We ran r²SCAN on a neutral palladium-on-arsenic antisite in BaLaPd$_2$As$_2$ [No. 164] (24-site supercell, all Δμ = 0 relative to the elemental phases) and found that its formation energy is 2.27 eV.
We ran PET-OMat-S (machine-learned potential) on a neutral missing bismuth atom in Pd$_6$AgBi [No. 123] (32-site supercell, all Δμ = 0 relative to the elemental phases) and found that its formation energy is 2.79 eV.
When a neutral platinum-on-cobalt antisite (next to 6 Co, 4 Cu and 2 Pt) in Co$_3$PtCu$_4$ [No. 10] (32-site supercell, all Δμ = 0 relative to the elemental phases) is calculated with r²SCAN, the formation energy is -0.51 eV.
We ran MS0 on a neutral missing plutonium atom in PuWC$_2$ [No. 62] (32-site supercell, all Δμ = 0 relative to the elemental phases) (remark: doubtful: it includes the strain energy of another functional's geometry) and found that its formation energy is 5.64 eV.
When a neutral missing gallium atom (6-fold site) in Pd$_6$Ga$_8$Al [No. 148] (30-site supercell, all Δμ = 0 relative to the elemental phases) is calculated with HSE (remark: doubtful: it includes the strain energy of another functional's geometry), the formation energy is 1.42 eV.
When a neutral calcium-on-tin antisite in Ba$_4$CaSn$_3$O$_{12}$ [No. 229] (40-site supercell, all Δμ = 0 relative to the elemental phases) is calculated with GGA-PBEsol, the formation energy is 2.31 eV.
When a neutral missing niobium atom in ordered Ta$_{0.5}$Nb$_{0.5}$As [No. 44] (in-plane biaxial strain of -2.4%, (001)-oriented ({001} in the tetragonal setting), supercell size 36 atoms, elemental reference states) is calculated with optB86b-vdW (remark: doubtful: it includes the strain energy of another functional's geometry), the formation energy is 3.16 eV.
When a neutral missing aluminum atom (site 6 of 8) in IrRh$_2$Al$_8$ [No. 1] (33-site supercell, all Δμ = 0 relative to the elemental phases) is calculated with PET-MAD-S 1.6 (machine-learned potential), the formation energy is 1.06 eV.
We ran r2SCAN+D3(BJ) on a neutral missing arsenic atom (next to 3 Al and 1 In) in InGaAlAs$_3$ [No. 156] (24-site supercell, all Δμ = 0 relative to the elemental phases) (remark: doubtful: it includes the strain energy of another functional's geometry) and found that its formation energy is 3.94 eV.
We ran HSE on a neutral zinc-on-beryllium antisite (site 1 of 3) in Be$_3$CdZn$_3$S$_7$ [No. 160] (42-site supercell, all Δμ = 0 relative to the elemental phases) (remark: doubtful: it includes the strain energy of another functional's geometry) and found that its formation energy is 0.14 eV.
We ran LDA on neutral fluorine at an interstitial site in Ag$_2$HgSe$_2$ [No. 12] (35-site supercell, all Δμ = 0 relative to the elemental phases) (remark: doubtful: it includes the strain energy of another functional's geometry) and found that its formation energy is -1.98 eV.
When neutral antisite cobalt on the aluminum sublattice (next to 6 Al, 4 Cu and 1 Rh) in Al<sub>6</sub>CoCu<sub>2</sub>Rh [P3m1, #156] (30-atom simulation cell, with respect to the elemental phases) is calculated with WC (remark: doubtful: it includes the strain energy of another functional's geometry), the formation energy is 1.55 eV.
We ran HSE on a neutral missing copper atom (next to 3 Al and 9 Cu) in NiCu$_2$Al [No. 8] (36-site supercell, all Δμ = 0 relative to the elemental phases) (remark: doubtful: it includes the strain energy of another functional's geometry) and found that its formation energy is 1.15 eV.
We ran LDA on neutral copper at an interstitial site in In$_6$PAs$_5$ [No. 146] (24-site supercell, all Δμ = 0 relative to the elemental phases) (remark: doubtful: it includes the strain energy of another functional's geometry) and found that its formation energy is 1.44 eV.
We ran PET-MAD-S 1.6 (machine-learned potential) on a neutral missing carbon atom in yttrium platinum borocarbide [No. 139] (30-site supercell, all Δμ = 0 relative to the elemental phases) and found that its formation energy is 1.81 eV.
We ran PET-OMAD-S (machine-learned potential) on a neutral copper-on-aluminum antisite in ScCu$_9$Al$_2$ [No. 12] (36-site supercell, all Δμ = 0 relative to the elemental phases) and found that its formation energy is 0.87 eV.
We ran SevenNet-0 (machine-learned potential) on a neutral magnesium-on-tin antisite in MgZnSnO$_4$ [No. 74] (28-site supercell, all Δμ = 0 relative to the elemental phases) and found that its formation energy is 0.99 eV.
We ran LDA on a neutral missing silicon atom (site 1 of 7) in GeSi$_5$ [No. 21] (Si-rich limit, 48-atom supercell) (remark: doubtful: it includes the strain energy of another functional's geometry) and found that its formation energy is 3.62 eV.
When a neutral missing cobalt atom in AuCo<sub>3</sub>N [Pm-3m, #221] (35-atom simulation cell, with respect to the elemental phases) is calculated with MACE-MPA-0 (machine-learned potential), the formation energy is 0.57 eV.
When a neutral C interstitial in Hf5Nb3CN7 [Pm] (32-atom cell, from the pure elements) is calculated with vdW-DF-cx (remark: doubtful: it includes the strain energy of another functional's geometry), the formation energy is 4.78 eV.
When a neutral gallium-on-arsenic antisite (site 2 of 4) in InGa$_4$NAs$_4$ [No. 8] (30-site supercell, all Δμ = 0 relative to the elemental phases) is calculated with HSE (remark: doubtful: it includes the strain energy of another functional's geometry), the formation energy is 1.66 eV.
When neutral oxygen at an interstitial site in HfTi$_2$In [No. 123] (32-site supercell, all Δμ = 0 relative to the elemental phases) is calculated with GGA-PBEsol, the formation energy is -5.28 eV.
We ran r²SCAN on a neutral germanium-on-selenium antisite (site 3 of 5) in SnGe$_5$SSe$_5$ [No. 6] (24-site supercell, all Δμ = 0 relative to the elemental phases) and found that its formation energy is 1.66 eV.
We ran MS0 on a neutral missing nitrogen atom (site 3 of 3) in K$_2$FeCuC$_6$N$_6$ [No. 2] (32-site supercell, all Δμ = 0 relative to the elemental phases) (remark: doubtful: it includes the strain energy of another functional's geometry) and found that its formation energy is 4.29 eV.
When neutral oxygen at an interstitial site in CdZn$_5$S$_5$Se [No. 146] (24-site supercell, all Δμ = 0 relative to the elemental phases) is calculated with HSE (remark: doubtful: it includes the strain energy of another functional's geometry), the formation energy is 0.22 eV.
When a neutral missing gold atom in AgAuS$_2$ [No. 12] (36-site supercell, all Δμ = 0 relative to the elemental phases) is calculated with r²SCAN, the formation energy is 2.28 eV.
We ran r²SCAN on a neutral selenium-on-tellurium antisite (site 1 of 2) in ordered HfSSe$_{0.6}$Te$_{0.4}$ [No. 8] (30-site supercell, all Δμ = 0 relative to the elemental phases) (remark: doubtful: it includes the strain energy of another functional's geometry) and found that its formation energy is -0.96 eV.
We ran MACE-MPA-0 (machine-learned potential) on a neutral missing manganese atom in MgMn$_2$Cl$_6$ [No. 12] (36-site supercell, all Δμ = 0 relative to the elemental phases) (remark: not the ground state; doubtful: it includes the strain energy of another functional's geometry) and found that its formation energy is 1.98 eV.
We ran MACE-MPA-0 (machine-learned potential) on a neutral Y-on-Sn antisite (9-fold site) in La2Y4Sn3O2 [I4/mmm] (33-atom cell, from the pure elements) and found that its formation energy is 3.88 eV.
When a neutral missing silicon atom (site 2 of 4) in ordered Sn$_{0.0625}$Si$_{0.4375}$Ge$_{0.5}$ [No. 111] (32-site supercell, all Δμ = 0 relative to the elemental phases) is calculated with PET-OMAD-S (machine-learned potential), the formation energy is 2.51 eV.
When a neutral Al-on-Ta antisite in TaCuAl6 [P4/mmm] (32-atom cell, from the pure elements) is calculated with LDA (remark: doubtful: it includes the strain energy of another functional's geometry), the formation energy is 0.63 eV.
When a neutral missing tantalum atom in TaNb$_2$Si$_2$ [No. 127] (30-site supercell, all Δμ = 0 relative to the elemental phases) is calculated with SevenNet-l3i5 (machine-learned potential), the formation energy is 2.80 eV.